Calculated properties

crystal	system	method	remark	result
chlorine-covered silicon (110) surface	reaction GeCl2(g) + Cl* → GeCl3* (insertion in a surface bond) at a surface Si atom, A = 1.25 nm² per surface cell	transition-state theory on rev-vdW-DF2//r2SCAN+rVV10	not checked against measurements; includes the strain of a crowded layer	lg(r/s⁻¹) per free surface site, gas → TS, 1 Torr, 400 °C -10.8; lg(r/s⁻¹) per free surface site, gas → TS, 1 Torr, 600 °C -8.0; lg(r/s⁻¹) per free surface site, gas → TS, 1 Torr, 800 °C -6.2; lg(r/s⁻¹) per free surface site, gas → TS, 1 Torr, 1000 °C -5.0; log₁₀ of the first-order rate constant for reaction from the adsorbed state, in s⁻¹, at 400 °C -2.5; log₁₀ of the first-order rate constant for reaction from the adsorbed state, in s⁻¹, at 600 °C 0.8
α-cristobalite SiO2 cut along the (101) plane and hydroxylated to 4.9 Q³ Si–OH groups per nm²	etch step (*O)2SiF2 + NH3(g) → (*O)SiF2(NH2) + *OH (NH3 breaking the Si-O back bond; once the site has reacted with 1 HF), simulation cell of 1.63 nm²	transition-state theory on r2SCAN+rVV10	this method missed its lab check on barriers	common logarithm of the rate in s⁻¹ per empty site for crossing the barrier from the gas at 1 Torr and 250 °C -4.9; common logarithm of the rate in s⁻¹ per empty site for crossing the barrier from the gas at 1 Torr and 600 °C -2.1; base-10 logarithm of the first-order rate constant in s⁻¹ for reaction of the adsorbed reactant at 25 °C -10.3; base-10 logarithm of the first-order rate constant in s⁻¹ for reaction of the adsorbed reactant at 250 °C -0.8; base-10 logarithm of the first-order rate constant in s⁻¹ for reaction of the adsorbed reactant at 600 °C 4.3